Simulation summary

We ran r2SCAN on the Cl2GaHg2S(110) surface in C2/m and found that its surface energy is 0.2 J/m². We ran r2SCAN+rVV10 on the HfTe2Ti5(112) surface in P-4m2 and found that its surface energy is 1.4 J/m². We ran r2SCAN on the B2BeS4(010) surface in Pc and found that its surface energy is 0.5 J/m². When the AsRuSe(010) surface in P21/c is calculated with r2SCAN+rVV10, the surface energy is 1.4 J/m².